LDA gives ordered Mg0.25Cd0.75Te (P-4m2) a hole eff. mass (directional harmonic avg.) of 0.203 m0.
PBEsol predicts that Ga2Al3NP4 (R3m) (remark: doubtful: the gap is so narrow that the bands may be inverted) has a hole eff. mass (directional harmonic avg.) of 0.253 m0.
r2SCAN predicts that AgCuHgGeS4 (I-4) (remark: doubtful: the gap is so narrow that the bands may be inverted) has a hole eff. mass (directional harmonic avg.) of 0.202 m0.
SCAN gives Li2CdGeS3Se (Cm) (remark: doubtful) a hole eff. mass (directional harmonic avg.) of 1.491 m0.
AM05 predicts that GaSbO4 (Pnc2) (remark: doubtful) has a hole eff. mass (directional harmonic avg.) of 2.655 m0.
r²SCAN+rVV10 gives ordered Y3Sc0.5In0.5N4 (P2/m) a hole eff. mass (directional harmonic avg.) of 0.491 m0.
r²SCAN+D3(BJ) predicts that CTe2 (R-3m) has a hole eff. mass (directional harmonic avg.) of 0.408 m0, a C11 of 10.25 GPa, a C12 of 6.71 GPa, a C13 of 0.28 GPa and a C33 of 28.83 GPa.
LDA gives Cd2AsN3 (Cmc21) (remark: doubtful) a hole eff. mass (directional harmonic avg.) of 1.014 m0.
PBEsol gives CuAsS (Pbcn) (remark: doubtful: the gap is so narrow that the bands may be inverted) a hole eff. mass (directional harmonic avg.) of 0.158 m0.
rev-vdW-DF2 gives Sr2TeCl2 (P-3m1) (remark: doubtful) a hole eff. mass (directional harmonic avg.) of 0.769 m0.
PBEsol predicts that K3AgH4 (Imm2) (remark: doubtful) has a hole eff. mass (directional harmonic avg.) of 1.368 m0.
LDA predicts that BN (P-6m2) ([1-100] axis strained uniaxially by +3%) (remark: doubtful) has a hole eff. mass (directional harmonic avg.) of 1.261 m0.